DFT results

* polar orthorhombic (Pca21) HfO₂ with Cd on 3.12% of the cation sites and compensating vacancies on 1.56% of the O sites, stress-free, one Hf₃₁CdO₆₃ SQS, monodomain, 1 = long axis, 3 = polarization direction with fluorite as the nonpolar reference: r2SCAN (remark: not checked against measurements) elastic stiffness coefficient c11 (Voigt notation) 374 GPa, elastic stiffness coefficient c22 (Voigt notation) 397 GPa, elastic stiffness coefficient c33 (Voigt notation) 398 GPa, elastic stiffness coefficient c23 (Voigt notation) 131 GPa, elastic stiffness coefficient c13 (Voigt notation) 113 GPa, elastic stiffness coefficient c12 (Voigt notation) 144 GPa
* (101)-oriented α-cristobalite SiO₂ with a single-silanol surface concentration of 4.9 × 10¹⁴ cm⁻², C atom (in C8H24N4Ta; bonded to 3 H and N; one of 8 alike) of the adsorbed product of the step O-H* + Ta(NMe2)5 → O-Ta(NMe2)4* + HNMe2, θ = 0.61 nm⁻²: PBEsol ΔSCF on r2SCAN+rVV10 geometries (remark: its lab check passed, but had no case like this; the product may have lower forms) C 1s XPS peak position on a binding-energy scale zeroed at the adsorbate-free surface's vacuum level and calibrated with one measured line 291.05 eV
* CuAl₂ (copper dialuminide) (I4/mcm), ruthenium on the copper site: PBEsol + defect scattering theory (remark: not checked against measurements) Δρ_0,avg/c in the dilute limit 7.28 μΩ cm per at.%
* association of [Pb(NH₃)₅]²⁺ and NH₃ yielding [Pb(NH₃)₆]²⁺ in aqueous medium: PBE0-D3(BJ)/SMD//B3LYP-D4 with 12 explicit outer waters (remark: the same calculation in ωB97M-V/SMD missed its lab check; the method's mean absolute error on like measurements is 2.2 log units; a species often fell apart among outer waters) log₁₀ K_bind (25 °C) -5.3
* two adjacent S vacancies on the same face of suspended single-layer 1T-HfS₂: HSE06 (remark: the spin is unsure; a carrier spreads over the cell; such sites, shapes and spins missed their lab check) total spin magnetisation (q = +1) 1 μ_B, total spin magnetisation (q = 0) 2 μ_B
* the gas-phase dissociative electron attachment e⁻ + AsMe2(NCO) → AsMe(NCO)⁻ + CH3: B2GP-PLYP-D3(BJ)//ωB97X-D3(BJ) (remark: not checked against measurements) thermodynamic threshold (T = 0 K) 1.33 eV
* the aqueous cleavage of the Si-N bond of Si(NH2)3-NHSi(CH3)3 (a cluster model of SiCN) by acid hydrolysis with H3O⁺, 3 further explicit waters, etchant at 1 mol/L, associative path: r2SCAN-D4/SMD//B3LYP-D4 (remark: this method missed its lab check; the change with temperature is unreliable; probably overstates the barrier, as another protonated group would leave first; ωB97M-V's Si-N barriers are far below those from measured etch rates) log10 of the Eyring rate constant per bond (s⁻¹) at 80 °C and 1 M etchant 5.8, log10 of the Eyring rate constant per bond (s⁻¹) at 160 °C and 1 M etchant 6.9
* La₃ZrSb₅ (P6₃/mcm), structure optimized with r2SCAN: HSE06 (remark: without dispersion, so weakly bound layers or chains may lie too far apart) v_F (Fermi-surface average) 7.40 ×10⁵ m/s
* freestanding rutile-type TiO₂ (P42/mnm) nanosheet with (101) faces and a thickness of 3 cation layers, bare surfaces: PBEsol on r2SCAN+rVV10 geometries (remark: not checked against measurements) surface energy per unit area (mean of both faces) 1.27 J m-2, magnitude of the vacuum potential step across the slab 0.00 eV
* gaseous TeCl2⁻, doublet, anion of: tellurium dichloride: ωB97X-D3(BJ) Hirshfeld charge on Te -0.06 e, Hirshfeld net atomic charge on each chlorine -0.47 e, Hirshfeld spin population on the Te atom 0.87, Hirshfeld ρ_s per Cl atom 0.06
* the (10-12)[1-210] symmetric tilt grain boundary in hcp Os: r2SCAN + Landauer transport (remark: this method missed its lab check; may not be converged) area-specific resistance 0.785 fΩ m², average reflection probability R 53.3 %, Landauer conductance per unit cross-sectional area 0.6796 ×10¹⁵ S/m²
* outward S diffusion at RuAl(100) (Al-terminated), S areal density 1.4 nm⁻², from the energetically preferred site 2.15–4.3 Å below the surface to that in the top 2.15 Å: BEEF-vdW on rescaled rev-vdW-DF2 geometries (remark: not checked against measurements; the saddle leads to a state with a displaced host atom) overall activation energy (no ZPE) 0.68 eV
* amorphous In-Ga-Zn-O (In:Ga:Zn = 1:1:4), O atom (bonded to 4 Zn; to 1 Ga and 3 Zn without the defect; 2.60 Å from the defect) at an O vacancy (charge +2; the missing O was bonded to 1 Ga and 3 Zn; nearest metals Zn at 2.2 Å, Zn at 2.4 Å, Ga at 2.4 Å, Zn at 2.6 Å and Ga at 3.1 Å): r2SCAN (remark: not checked against measurements; a learned potential made the glass; without the cell's charged background, about 0.2 eV higher per unit of positive charge; with the core hole its sign may differ) initial-state chemical shift of the O 1s binding energy from its mean in the defect-free film -0.13 eV, initial-state oxygen 1s core-electron binding energy minus that of the same atom without the defect 0.10 eV
* NO adsorbed on Mo/N-terminated β-Mo2N(001): rev-vdW-DF2 minimum adsorbate–surface N–Mo distance 2.03 Å, minimum adsorbate–surface O–Mo distance 2.14 Å, d(N–O) in the adsorbate 1.41 Å
* aqueous silicon oxynitride etch step in which water breaks the Si-O bond of the model cluster SiF₃-OSi(NH₂)₃ with the help of H₃PO₄, 1 M etchant, 3 more waters treated explicitly, associative channel: ωB97M-V/C-PCM//B3LYP-D4 (remark: this method missed its lab check; the change with temperature is unreliable) log10 of the Eyring rate constant per bond (s⁻¹) at 80 °C and 1 M etchant 7.6, log10 of the Eyring rate constant per bond (s⁻¹) at 160 °C and 1 M etchant 6.7
* interstitial N at the coincidence interface of NiAl(110) with O-terminated α-quartz SiO2(0001), most stable site, one solute atom per 1.74 nm², matched at 15:8 surface cells, rotated by 30°, SiO2 strained by 2.9% and 0.8%: r2SCAN (remark: an idealized interface, with no sites tried inside the SiO2; the partner has distorted) shortest N–Si interatomic distance involving the solute 1.70 Å, shortest N–Ni interatomic distance involving the solute 1.83 Å, shortest N–Al interatomic distance involving the solute 2.10 Å, Bader charge of solute N -1.86 e, volume of the Voronoi polyhedron around the N solute 12.0 Å3